Simulation summary

crystal & case & method & remark & quadrupole coupling C_Q of ¹⁷O [MHz] & field-gradient asymmetry η \\
\hline
amorphous InGaZnO4 (cooled at 3 K/ps) & O atom (bonded to 2 In and 2 Zn; 3.41 Å from the defect) at interstitial H (charge +1; as a hydroxyl; nearest metals Zn at 2.4 Å, In at 2.6 Å, In at 2.7 Å, Zn at 2.9 Å and Zn at 3.0 Å) & r²SCAN & such values missed their lab check; a learned potential made the glass & 1.90 & 0.58 \\